First-principles data

crystal & symmetry & theory & remark & result \\
\hline
Ir2MgSn2 & P4/nmm, no. 129 & r²SCAN & doubtful & mean atomic volume 20.4 Å^3/atom \\
CoRu2Ni2 & I4mm & HSE12 & doubtful & net spin moment 1.46 Bohr magnetons per atom \\
As2CoRh & Pmn21, no. 31 & GGA-PBEsol & - & mean atomic volume 14.2 Å^3/atom \\
BrCoLaNb2O7 & P4/mmm, no. 123 & r²SCAN & - & mean atomic volume 14.9 Å^3/atom \\